a-InGaZnO4 with interstitial O (at a site where it rests at charge 0 as a peroxide ion, with O bonded to In at 2.15 Å, Ga at 2.20 Å, In at 2.30 Å, and O bonded to Ga at 1.95 Å, Zn at 2.13 Å) was studied in DD-PBE0 (remark: a learned potential made the glass; not checked against measurements, and a related check on crystals missed; one site in one model; includes a lasting rearrangement of the glass), where its (0/-2) CTL below the CBM equals 1.09 eV and its (0/-2) CTL above the VBM equals 2.26 eV.